Computed values

OH-terminated α-cristobalite SiO$_2$(101) with 4.9 single Si-OH groups per nm², band of the antisymmetric Hf-O stretch of O bonded to C and Hf (one mode per cell) at the reacting site after the step O-H* + Hf(OEt)4 → O-Hf(OEt)3* + EtOH, cell area 1.6 nm²
functional: r²SCAN+rVV10
remark: not checked against measurements; the product may have lower forms
infrared intensity (per cell, field normal to the surface): 3.0 km/mol

a-InGaZnO$_4$ surface at a coverage of 6.9 OH/nm², band of the rock of CH2 bonded to C and N (mixed with the rock of CH3 bonded to C; the lower in wavenumber of 2 such; 2 modes per cell) at the reacting site before the step O-H* + O-SiH2(NEt2)* → (O)2SiH2* + HNEt2 (earlier: SiH2(NEt2)2 binds at O-H and loses NEt2 as HNEt2), cell area 1.2 nm²
functional: GGA-PBEsol
remark: not checked against measurements; one small patch, and a learned potential made the glass; rough, from few k-points
infrared intensity (per cell, summed over both in-plane directions): 12 km/mol